formula  case  functional  remark  out-of-plane electric field in the film (negative when opposite to the polarization) [MV/cm]
(0001)-oriented wurtzite Al₀.₆₇Sc₀.₃₃N between shorted (111)-oriented platinum electrodes  8-cation-layer monodomain film, zigzag-chain ordering of the minority cation, abrupt interfaces, face-centered cubic platinum strained to match  r2SCAN+rVV10  not checked against measurements  2.0
shorted metal-insulator-metal capacitor with NiSi₂(110) electrodes and a wurtzite AlN(0001) dielectric  abrupt single-domain model, 8 cation planes across the film, NiSi₂ (Fm-3m fluorite) lattice-matched to the film by strain  r2SCAN+rVV10  not checked against measurements; an electrode reconstructed  3.9
shorted FeCAP made of (111)-oriented Pca21 Hf₀.₅Zr₀.₅O₂ and Ru(0001) electrodes  6 cation planes thick, ordered alloy, hcp Ru strained to fit the film, abrupt single-domain model, polarization counted from cubic fluorite, with Si in place of all the outermost cations at its top interface, polarized toward the top interface  PBEsol on r2SCAN+rVV10 geometries  not checked against measurements; the film became distorted at an interface  2.8
wurtzite-type Al₀.₆₇Sc₀.₃₃N(0001) capacitor with N-terminated VN(111) electrodes at zero bias  8-cation-plane alloy slab with ordered zigzag chains of the minor cation, VN in the NaCl structure epitaxially strained to the slab, atomically abrupt contacts, no domain walls  LDA on r2SCAN+rVV10 geometries  not checked against measurements; an electrode reconstructed; sensitive to spin  -0.3
KNbO₃(001) thin-film capacitor (polar tetragonal P4mm phase) with TiC(001) electrodes at zero bias (short circuit)  16 cation planes thick, ending in NbO2 below and KO above, rock-salt TiC strained to fit the film, abrupt single-domain model, polarized away from the top interface  TASK on r2SCAN+rVV10 geometries  not checked against measurements; the electrode is strained by up to 8.1%; sensitive to the k-mesh; carriers spilled into the film in r2SCAN+rVV10, so barriers and fields reflect a pinned band edge, not the interface  -2.9
a shorted capacitor of polar (Pca21) Hf0.5Zr0.5O2 (001) between IrAl(110) electrodes  8 cation planes thick, ordered alloy, CsCl-type IrAl strained to fit the film, abrupt single-domain model, polarization counted from cubic fluorite  PBEsol on r2SCAN+rVV10 geometries  not checked against measurements  0.0
shorted FeCAP made of (001)-oriented Pca21 Hf₀.₅Zr₀.₅O₂ and W(110) electrodes  8 cation planes thick, ordered alloy, bcc W strained to fit the film, abrupt single-domain model, polarization counted from cubic fluorite, with 1/2 O added and 1/2 H added for each outermost cation at its top interface, polarized away from the top interface  r2SCAN+rVV10  not checked against measurements  1.2
short-circuited capacitor of tetragonal P4mm BaTiO₃(001) with Ir-terminated IrAl(001) electrodes  single-domain BaO-terminated slab, 17 cation layers thick, CsCl-type IrAl constrained to the slab's in-plane lattice, abrupt contacts  LDA on r2SCAN+rVV10 geometries  not checked against measurements; the electrode is strained by up to 6.2%; carriers spilled into the film in r2SCAN+rVV10, so barriers and fields reflect a pinned band edge, not the interface  2.3